DFT results

Formula; Symmetry; System; experiment; Functional; Remark; Result
alpha-GaAsO4; P3_121, trigonal; +2% (0001) biaxial strain; -; DFT (PBE); -; average electron effective mass 0.45 m_0
monoclinic Al3As2Sb; Cm, monoclinic; +1% (001) biaxial strain; -; r2SCAN meta-GGA; -; cell volume per atom 25.2 Å³/atom
cubic SnAu2Ag; F-43m, cubic; -; -; DFT (PBEsol); -; lowest zone-centre optic mode frequency (negative when imaginary) 83.91 1/cm
β-PtO2; Pnnm; +1.2% biaxial strain in the (001) plane; unstrained PtO2 (α, P-3m1): highest zone-centre phonon 560 cm⁻¹ (Eg, highest of Raman-active modes only, Raman scattering); r2SCAN meta-GGA; without LO-TO splitting; highest-frequency Γ mode without LO–TO splitting 690 1/cm